First-principles data

formula	space group	case	theory	remark	result
zinc-blende GaAs	-	interstitial Ta (Ta$_{i}$), ground-state configuration in each charge state	DD-r²SCAN	-	relaxation volume ΔV$_{rel}$ of the +2 charge state, Fermi energy at the valence band edge 17.2 Å3; relaxation volume (charge state +2, electron reservoir at the CBM) 53.7 Å3; strain derivative of the defect formation energy, dE_f/dε, for biaxial tension in the (001) plane, q = +2, E$_{F}$ at the VBM -92 meV/%; ∂E$_{form}$/∂ε for [110] uniaxial loading with free lateral relaxation, tensile strain positive, charge +2, Fermi energy at the VBM -45 meV/%
monoclinic ZrO$_{2}$	-	Al–Al complex (Al$_{Zr}$–Al$_{Zr}$), ground-state configuration in each charge state	DFT (r2SCAN)	not checked against measurements	relaxation volume ΔV$_{rel}$ of the -2 charge state, Fermi energy at the valence band edge -3.8 Å3; relaxation volume (charge state -2, electron reservoir at the CBM) -4.0 Å3; strain derivative of the defect formation energy, dE_f/dε, for biaxial tension in the (001) plane, q = -2, E$_{F}$ at the VBM 246 meV/%; ∂E$_{form}$/∂ε for [100] uniaxial loading with free lateral relaxation, tensile strain positive, charge -2, Fermi energy at the VBM -38 meV/%
diamond cubic Si	Fd-3m	Zn on Si's site next to Zn on Si's site, in its lowest form at each charge	DD-r²SCAN	-	relaxation volume ΔV$_{rel}$ of the -1 charge state, Fermi energy at the valence band edge 5.4 Å3; relaxation volume (charge state -1, electron reservoir at the CBM) 8.2 Å3; min. slope of formation energy vs. (001) biaxial tensile strain across orientational variants of the defect, q = -1, E$_{F}$ = VBM -68 meV/%; biaxial strain coefficient of the defect formation energy ((001) plane, tensile positive), highest value over all orientations, charge state -1, Fermi energy at the valence-band edge -30 meV/%; strain sensitivity of the defect formation energy under [110] uniaxial tensile stress, signed minimum over orientations (q = -1, Fermi level at VBM) -101 meV/%; formation energy change per unit tensile strain under [110] uniaxial stress, highest value over orientations, q = -1, E$_{F}$ at the valence band maximum 38 meV/%
hexagonal HfB$_{2}$	P6/mmm	interstitial C (C$_{i}$), energetically preferred site, C with 2 neighboring B	DFT (r2SCAN)	rough, from a coarse k-mesh	relaxation volume ΔV$_{rel}$ 11.9 Å3
4H-SiC	P6$_{3}$mc	Cl–P complex (Cl$_{C}$–P$_{C}$), ground-state configuration in each charge state	hybrid DFT (HSE06)	not checked against measurements	relaxation volume ΔV$_{rel}$ of the -1 charge state, Fermi energy at the valence band edge 26.9 Å3; relaxation volume (charge state -1, electron reservoir at the CBM) 26.5 Å3; strain derivative of the defect formation energy, dE_f/dε, for biaxial tension in the (001) plane, q = -1, E$_{F}$ at the VBM -681 meV/%; strain sensitivity of the defect formation energy under [100] uniaxial tensile stress, signed minimum over orientations (q = -1, Fermi level at VBM) -284 meV/%; formation energy change per unit tensile strain under [100] uniaxial stress, highest value over orientations, q = -1, E$_{F}$ at the valence band maximum -240 meV/%
wurtzite GaN	P6$_{3}$mc	Mg–Zn complex (Mg$_{Ga}$–Zn$_{Ga}$), ground-state configuration in each charge state	DD-r²SCAN	not checked against measurements	relaxation volume ΔV$_{rel}$ of the -1 charge state, Fermi energy at the valence band edge 5.2 Å3; relaxation volume (charge state -1, electron reservoir at the CBM) -0.8 Å3; strain derivative of the defect formation energy, dE_f/dε, for biaxial tension in the (001) plane, q = -1, E$_{F}$ at the VBM -52 meV/%; strain sensitivity of the defect formation energy under [100] uniaxial tensile stress, signed minimum over orientations (q = -1, Fermi level at VBM) -42 meV/%; formation energy change per unit tensile strain under [100] uniaxial stress, highest value over orientations, q = -1, E$_{F}$ at the valence band maximum 24 meV/%
rutile GeO$_{2}$	P4$_{2}$/mnm	interstitial Sb (Sb$_{i}$), ground-state configuration along the migration path	DFT (r2SCAN)	a rival form or path lies close; not checked against measurements	relaxation volume ΔV$_{rel}$ of the +3 charge state, Fermi energy at the valence band edge 31.9 Å3; relaxation volume (charge state +3, electron reservoir at the CBM) 56.6 Å3
TaN	P-62m	Ar trapped at a vacancy of Ta, the lowest of the inequivalent Ta sites, Ar next to 3 N and 1 Ta	DFT (r2SCAN)	rough, from a coarse k-mesh	relaxation volume ΔV$_{rel}$ 6.0 Å3
bromellite (BeO)	-	Li–vacancy complex (Li$_{Be}$–V$_{O}$), ground-state configuration in each charge state	hybrid DFT (HSE06)	not checked against measurements	relaxation volume ΔV$_{rel}$ of the +1 charge state, Fermi energy at the valence band edge 7.2 Å3; relaxation volume (charge state +1, electron reservoir at the CBM) 15.2 Å3; strain derivative of the defect formation energy, dE_f/dε, for biaxial tension in the (001) plane, q = +1, E$_{F}$ at the VBM -134 meV/%; strain sensitivity of the defect formation energy under [100] uniaxial tensile stress, signed minimum over orientations (q = +1, Fermi level at VBM) -73 meV/%; formation energy change per unit tensile strain under [100] uniaxial stress, highest value over orientations, q = +1, E$_{F}$ at the valence band maximum -39 meV/%
zinc-blende AlAs	F$\bar{4}$3m	O–vacancy complex (O$_{As}$–V$_{Al}$), ground-state configuration in each charge state	DD-r²SCAN	not checked against measurements	relaxation volume ΔV$_{rel}$ of the -1 charge state, Fermi energy at the valence band edge -31.8 Å3; relaxation volume (charge state -1, electron reservoir at the CBM) -28.8 Å3; min. slope of formation energy vs. (001) biaxial tensile strain across orientational variants of the defect, q = -1, E$_{F}$ = VBM 130 meV/%; biaxial strain coefficient of the defect formation energy ((001) plane, tensile positive), highest value over all orientations, charge state -1, Fermi energy at the valence-band edge 179 meV/%; strain sensitivity of the defect formation energy under [110] uniaxial tensile stress, signed minimum over orientations (q = -1, Fermi level at VBM) 35 meV/%; formation energy change per unit tensile strain under [110] uniaxial stress, highest value over orientations, q = -1, E$_{F}$ at the valence band maximum 141 meV/%
polar orthorhombic HfO$_{2}$	Pca2$_{1}$	Sr–vacancy complex (Sr$_{Hf}$–V$_{O}$), ground-state configuration in each charge state	hybrid DFT (HSE06)	not checked against measurements	relaxation volume ΔV$_{rel}$ of the -1 charge state, Fermi energy at the valence band edge 9.4 Å3; relaxation volume (charge state -1, electron reservoir at the CBM) 8.0 Å3
trigonal Nb$_{2}$N	P$\bar{3}$1m	F bound to the Nb vacancy, F coordinated by 3 Nb and 3 N	DFT (r2SCAN)	rough, from a coarse k-mesh	relaxation volume ΔV$_{rel}$ -1.4 Å3
Cu2O	Pn-3m	interstitial Ge, in the lowest form on its migration path	DFT (r2SCAN)	a rival form or path lies close; not checked against measurements	relaxation volume ΔV$_{rel}$ of the +2 charge state, Fermi energy at the valence band edge 17.0 Å3; relaxation volume (charge state +2, electron reservoir at the CBM) 22.8 Å3
zircon-type HfSiO$_{4}$	-	La–P complex (La$_{Hf}$–P$_{Si}$), ground-state configuration in each charge state	DFT (r2SCAN)	not checked against measurements	relaxation volume ΔV$_{rel}$ of the -2 charge state, Fermi energy at the valence band edge 23.1 Å3; relaxation volume (charge state -2, electron reservoir at the CBM) 15.2 Å3; strain derivative of the defect formation energy, dE_f/dε, for biaxial tension in the (001) plane, q = -2, E$_{F}$ at the VBM -372 meV/%; strain sensitivity of the defect formation energy under [100] uniaxial tensile stress, signed minimum over orientations (q = -2, Fermi level at VBM) -178 meV/%; formation energy change per unit tensile strain under [100] uniaxial stress, highest value over orientations, q = -2, E$_{F}$ at the valence band maximum -175 meV/%
low quartz (SiO$_{2}$)	-	Al–H complex (Al$_{Si}$–H$_{i}$), ground-state configuration in each charge state	HSEsol	not checked against measurements	relaxation volume in charge state 0 11.6 Å3; dE_f/dε for biaxial strain in the (001) plane, tension positive, q = 0 -48 meV/%; minimum ∂E$_{form}$/∂ε over orientations, uniaxial tension along [100] with lateral relaxation, charge state 0 -39 meV/%; strain derivative of the defect formation energy for uniaxial stress along [100] (tensile strain positive), charge state 0, maximum over defect orientations -4 meV/%
cubic ZrN	Fm$\bar{3}$m	interstitial P (P$_{i}$), kick-out geometry (lowest energy), P in the N site with the ejected N nearby, 1 N neighbours of P, host N moved off lattice positions	DFT (r2SCAN)	rough, from a coarse k-mesh	relaxation volume ΔV$_{rel}$ 20.9 Å3
cubic ZnTe	-	Cl–H complex (Cl$_{Te}$–H$_{i}$), ground-state configuration in each charge state	hybrid DFT (HSE06)	not checked against measurements	relaxation volume in charge state 0 -2.5 Å3; (dE_f/dε_∥)_min over orientations, (001) biaxial strain, tension positive, q = 0 -34 meV/%; (dE_f/dε_∥)_max over orientations, (001) biaxial strain, tension positive, q = 0 89 meV/%; minimum ∂E$_{form}$/∂ε over orientations, uniaxial tension along [110] with lateral relaxation, charge state 0 -17 meV/%; strain derivative of the defect formation energy for uniaxial stress along [110] (tensile strain positive), charge state 0, maximum over defect orientations 68 meV/%
cubic InP	F$\bar{4}$3m	Zr–vacancy complex (Zr$_{In}$–V$_{In}$), ground-state configuration along the migration path	hybrid DFT (HSE06)	the same calculation in r2SCAN missed its lab check	relaxation volume ΔV$_{rel}$ of the -2 charge state, Fermi energy at the valence band edge -16.1 Å3; relaxation volume (charge state -2, electron reservoir at the CBM) -44.5 Å3
zinc-blende ZnS	F$\bar{4}$3m	N–vacancy complex (N$_{S}$–V$_{S}$), ground-state configuration along the migration path	hybrid DFT (HSE06)	not checked against measurements	relaxation volume ΔV$_{rel}$ of the +1 charge state, Fermi energy at the valence band edge -1.7 Å3; relaxation volume (charge state +1, electron reservoir at the CBM) 8.4 Å3
cubic CdTe	-	vacancy–H complex (V$_{Te}$–H$_{i}$), ground-state configuration in each charge state	DFT (r2SCAN)	not checked against measurements	relaxation volume ΔV$_{rel}$ of the +1 charge state, Fermi energy at the valence band edge -1.3 Å3; relaxation volume (charge state +1, electron reservoir at the CBM) 11.4 Å3; min. slope of formation energy vs. (001) biaxial tensile strain across orientational variants of the defect, q = +1, E$_{F}$ = VBM -17 meV/%; biaxial strain coefficient of the defect formation energy ((001) plane, tensile positive), highest value over all orientations, charge state +1, Fermi energy at the valence-band edge 41 meV/%; strain sensitivity of the defect formation energy under [110] uniaxial tensile stress, signed minimum over orientations (q = +1, Fermi level at VBM) -10 meV/%; formation energy change per unit tensile strain under [110] uniaxial stress, highest value over orientations, q = +1, E$_{F}$ at the valence band maximum 52 meV/%
theta-Al$_{2}$O$_{3}$	-	Sc–vacancy complex (Sc$_{Al}$–V$_{Al}$), ground-state configuration along the migration path	hybrid DFT (HSE06)	a rival form or path lies close; not checked against measurements	relaxation volume ΔV$_{rel}$ of the -3 charge state, Fermi energy at the valence band edge 6.3 Å3; relaxation volume (charge state -3, electron reservoir at the CBM) -15.6 Å3
rhombohedral LaAlO3	R-3c	F on O's site next to a vacancy of La, in its lowest form at each charge	DFT (r2SCAN)	rough, as the host's stress is far from linear; not checked against measurements	relaxation volume ΔV$_{rel}$ of the -2 charge state, Fermi energy at the valence band edge -0.8 Å3; relaxation volume (charge state -2, electron reservoir at the CBM) 1.1 Å3; strain derivative of the defect formation energy, dE_f/dε, for biaxial tension in the (001) plane, q = -2, E$_{F}$ at the VBM 83 meV/%; strain sensitivity of the defect formation energy under [100] uniaxial tensile stress, signed minimum over orientations (q = -2, Fermi level at VBM) -42 meV/%; formation energy change per unit tensile strain under [100] uniaxial stress, highest value over orientations, q = -2, E$_{F}$ at the valence band maximum 49 meV/%
wurtzite AlN	P6$_{3}$mc	S–N complex (S$_{N}$–N$_{i}$), ground-state configuration in each charge state	DD-r²SCAN	the pair may not be bound; not checked against measurements	relaxation volume ΔV$_{rel}$ of the +1 charge state, Fermi energy at the valence band edge 17.8 Å3; relaxation volume (charge state +1, electron reservoir at the CBM) 24.8 Å3; strain derivative of the defect formation energy, dE_f/dε, for biaxial tension in the (001) plane, q = +1, E$_{F}$ at the VBM -328 meV/%; strain sensitivity of the defect formation energy under [100] uniaxial tensile stress, signed minimum over orientations (q = +1, Fermi level at VBM) -150 meV/%; formation energy change per unit tensile strain under [100] uniaxial stress, highest value over orientations, q = +1, E$_{F}$ at the valence band maximum -51 meV/%
monoclinic Ga$_{2}$O$_{3}$	-	Fe–Sn complex (Fe$_{Ga}$–Sn$_{Ga}$), ground-state configuration in each charge state	DFT (r2SCAN)	not checked against measurements	relaxation volume ΔV$_{rel}$ of the +1 charge state, Fermi energy at the valence band edge 8.1 Å3; relaxation volume (charge state +1, electron reservoir at the CBM) 15.3 Å3